First-principles data

* WNb2CN2 (P-6m2): r²SCAN lowest optical phonon frequency at Γ (imaginary shown as negative) 131.6 cm^-1